Simulation summary

1. InSnSe3 (space group R-3): r²SCAN+rVV10 E_form -0.49 eV/atom
2. Ba4AgHgSnSb (space group P4/mmm): r²SCAN+rVV10 net magnetic moment μ 0.00 Bohr magnetons per atom
3. 3R-CuRhO2, temperature: 600, bands: hse06, carriers: holes, doping: 19: AMSET without the carriers' screening of phonons (r²SCAN's bands fitted to HSE06's, with spin-orbit coupling) μp at 600 K from AMSET 12 cm²/(V s), second-best-axis μp at 600 K computed with AMSET 16 cm²/(V s), relative contribution of polar optical phonons to hole scattering in the pure crystal at 600 K 56 %, 1/τ_POP (holes, pure crystal, 600 K) 34.5 per ps, hole mobility at p = 10¹⁹ cm⁻³ and 600 K (AMSET) 8 cm²/(V s), hole conductivity σp from AMSET (10¹⁹ holes/cm³, 600 K) 12 S/cm
4. L21 Co2MnGe: r2SCAN meta-GGA net magnetic moment μ 1.25 Bohr magnetons per atom [experiment: saturation moment per atom = 1.28 μB]
5. pavonite (AgBi3S5): r²SCAN+rVV10 crystallographic density Dx 6.76 g cm⁻³, E_coh 3.31 eV/atom [experiment: density = 6.72 g/cm³ (calculated from measured unit cell, X-ray density)]
6. Ca3Co2O7 (space group Cmc21): r2SCAN meta-GGA shear elastic modulus 70 GPa, elastic modulus (E) 184 GPa
7. Na16Tl4GeTe12 (space group I23): HSE06 hybrid DFT E_form -0.76 eV/atom
8. Sr4ONH2 (01-12) (space group R-3m): r²SCAN+rVV10 surface energy per unit area 0.39 J m-2
9. Si4ON4 (210) (space group Pmc21): r2SCAN meta-GGA surface energy per unit area 2.19 J m-2
10. NaAgAs2Se4 (space group Pc): r²SCAN with the gap of HSE06, with independent particles n_max at 1550 nm 3.19
11. CaBi2Te4 (space group R-3m), temperature: 300: Boltzmann equation in PET-MAD, on a structure that the potential relaxed and DFT didn't average κL at 300 K (MLIP, BTE) 1.84 W/m-K, BTE-calculated κ_latt in the direction of easiest heat flow at 300 K (ML interatomic potential) 2.45 W/m-K, lattice thermal conductivity along the least conductive direction at 300 K (BTE, machine-learned potential) 0.63 W/m-K, κL,max/κL,min at 300 K (MLIP, BTE) 3.89, isotopically pure mean κL at 300 K (MLIP, BTE) 1.86 W/m-K, avg. phonon linewidth/frequency (300 K, BTE, ML potential) 1.97 %
12. WTeSe (space group R3m): r²SCAN+rVV10 incompressibility 46 GPa
13. α-NaAlO2: G0W0@r²SCAN computed smallest direct gap from G0W0 with spin-orbit coupling 8.56 eV, computed difference between the direct and fundamental band gaps (G0W0+SOC) 0.00 eV
14. AgMgF5 (space group C2/c), wavelength: 193: HSE06 with independent particles α at 193 nm based on the HSE06 electronic structure 88.79 per μm, ion-clamped IPA dielectric constant computed on HSE06 bands 2.75, Abbe number from the HSE06 band structure 11.6
15. Sc4Zr5 (space group P6/mmm): r2SCAN meta-GGA E_form 0.01 eV/atom
16. SiS (space group Cmc21), temperature: 300: r²SCAN+D4 κL along the highest-κ direction at 300 K (r2SCAN, BTE) 16.46 W/m-K, κL (avg., isotopically pure, 300 K, r2SCAN-BTE) 10.36 W/m-K, relative weight of four-phonon processes in the scattering of heat-conducting phonons at 300 K (r2SCAN Boltzmann transport) 23.9 %, κ-weighted median phonon MFP (r2SCAN, BTE, 300 K) 18.0 nm, κL along a at 300 K (BTE, r2SCAN) 16.46 W/m-K, lattice contribution to the thermal conductivity along b at 300 K (Boltzmann transport, r2SCAN meta-GGA) 0.90 W/m-K
17. Al5Sb3Te3 (132) (space group Pmm2): r²SCAN+rVV10 surface energy per unit area 0.65 J m-2
18. Lu4C3 (space group I-43d): HSE06 hybrid DFT computed Eg (direct) 1.21 eV
19. Nb3TeBr4Cl3 (space group P3m1): r²SCAN, static, by perturbation theory maximum co-polarised NLO coefficient d in the static limit 109.26 pm/V, static powder d_eff 44.57 pm/V
20. Ag2BiInS4 (space group P2/c): r2SCAN meta-GGA computed Eg (direct) 0.87 eV
21. RbCo2Sb2 (space group I4/mmm): r2SCAN meta-GGA crystallographic density Dx 5.76 g cm⁻³, E_compound − E_competing phases 167 meV per atom, E_coh 3.16 eV/atom, electronic density of states at the Fermi level N(EF) 0.38 per eV per atom
22. NaBi(CO3)2 (space group Pmc21): HSE06 hybrid DFT computed Eg (direct) 5.15 eV
23. Tl4HgZn5Te8 (space group C2), temperature: 300: r2SCAN meta-GGA r2SCAN BTE lattice thermal conductivity along c at 300 K 0.42 W/m-K
24. Sc2Ti4O11 (space group C2/c): Meep, on r²SCAN with the gap of HSE06 efficiency of one zone of a flat lens at a wavelength of 365 nm 87 %